Formula & Symmetry & Case & Functional & Remark & Result \\
\hline
ZrTaO4 & P21/c & (10-1) surface & r2SCAN+rVV10 & - & WF 4.31 eV \\
YSb$_3$Te$_6$ & R3m & - & r2SCAN+D4 & - & shear modulus G 19 GPa; elastic modulus 46 GPa \\
CuHg$_2$AlSe$_4$ & I-4 & - & r2SCANh & - & magnetization M 0.00 μB/atom \\
1T-TiSe2 & P-3m1 & gap: HSE06, wavelength: 365, period: 100, width: 30, height: 150 & Meep, on PBEsol & - & WGP ER (λ = 365 nm) 28.2 dB; wire-grid polarizer transmittance at 365 nm 66 % \\
Sr$_4$As$_2$O & I4/mmm & - & r2SCANh & without LO-TO splitting & ω$_{max}$(Γ) 360 cm-1 \\
ZrTe$_5$ & Cmcm & - & r2SCAN+D4 & - & magnetization M 0.00 μB/atom \\
LiCa$_3$RuO$_6$ & R-3c & gap: HSE06, wavelength: 193, thickness: 500 & r2SCAN with independent particles and HSE06's gap, where absorption reaches 1 per μm & - & threshold energy hν for an absorption coefficient of 1 per micron 2.85 eV \\
LiMgAlF$_6$ & P321 & - & DFT-HSE06 & - & calculated band-gap energy 10.51 eV \\
Y$_2$RuGa$_4$Ge$_2$ & I4/mmm & - & DFT-r2SCAN & - & electrical resistivity due to phonon scattering at 300 K in the direction of highest conductivity, calculated with r²SCAN 38.45 μΩ-cm \\
NaSr$_3$NbO$_6$ & R-3c & (11-20) surface plane & r2SCAN+rVV10 & - & surface formation energy 1.14 J/m2 \\
Fe$_4$AlGe & C2/m & element: Fe & DFT-r2SCAN & - & maximum isomer shift difference Δδ between ⁵⁷Fe sites 0.02 mm/s; iron-57 quadrupolar splitting (QS) 0.26 mm/s \\
NiRuSe$_4$ & P2$_1$/c & - & DFT-PBEsol & - & ΔH$_f$ -0.36 eV per atom \\